DFT results

DFT-PBEsol run on Hf2Mo2CN3 (P3m1) (remark: doubtful) finished: density of states within about 0.4 eV of the Fermi energy = 0.585 states/eV per atom
DFT-PBEsol run on orthorhombic ordered Ba1.5Sr0.5Bi (Immm, No. 71) finished: density of states within about 0.4 eV of the Fermi energy = 0.527 states/eV per atom
DFT-PBE run on monoclinic GeNiRuSi (Pm, No. 6) finished: cell volume per atom = 14 Å³/atom
r2SCAN+D4 run on bismuth(III) sulfide, 2D sheet, bilayer, one layer rotated by 180°, S directly above S finished: EA = 5.2 eV
DFT-PBE run on tetragonal AsGa4PSb2 (P-4m2, No. 115), superlattice with 1/1 periodicity (remark: doubtful) finished: stiffness matrix element C44 = 41.01 GPa, Poisson's ratio (Voigt–Reuss–Hill average) = 0.273, estimated Vickers hardness (empirical correlation) = 4.366 GPa, polycrystalline longitudinal sound velocity = 4.296 km s⁻¹, transverse wave speed c_T in a polycrystalline solid = 2.401 km s⁻¹, Debye characteristic temperature from elastic data = 268.6 K
DFT-PBE run on rhombohedral BiLi2NbO6 (R-3, No. 148), superlattice with 1/1 periodicity finished: theoretical density = 5.907 g/cm^3, mean distance to the closest neighbouring atom = 1.986 Å, a-axis length = 5.266 Å, lattice constant c = 14.46 Å, mean nearest-neighbour (NN) distance of niobium for a coordination number of 6 = 1.995 Å, mean nearest-neighbour (NN) distance of bismuth for a coordination number of 6 = 2.135 Å
LAK run on MoS2, sheet, two layers, turned 180°, S over Mo finished: theoretical smallest valence-to-conduction band gap at the same k-point = 1.914 eV
PBE0@PBE run on GaTe, sheet, two layers, parallel, Te over Te finished: VBM depth below vacuum = 5.7 eV